Simulation summary

We ran HSE06@PBE on Ag1 Br2 K1 (space group P-3m1, #164) and found that its calculated E_gap is 3.58 eV.

When AuCNS (space group P63mc) is calculated with PBEsol, the lowest zone-centre optic mode frequency (negative when imaginary) is -66.22 cm⁻¹.

We ran HSE06@PBE on SiPCl (space group P1) and found that its calculated E_gap is 1.33 eV.

When Co1 Ni2 Pd3 (space group Amm2, #38) is calculated with PBEsol, the E_f is 0.09 eV atom⁻¹.

When Si1 Sn1 (space group P6_3/mmc, #194) is calculated with MACE-MPA-0 (machine-learned potential), the volume is 23.1 Å^3/atom.

When HfZrW2Mo2 (space group Imm2) (+2.25% biaxial strain in the (001) plane) is calculated with PET-MAD-S 1.6 (machine-learned potential), the E_strain is 14.34 meV per atom and the mean in-plane stress (negative in compression) is 5.493 GPa.

When C1 Si7 (space group Pm, #6) (-1.5% [100] uniaxial strain) is calculated with PBE, the volume is 17.4 Å^3/atom.

We ran PBE on Al2 In1 N4 Y1 (space group Pmm2, #25) and found that its volume is 13.0 Å^3/atom.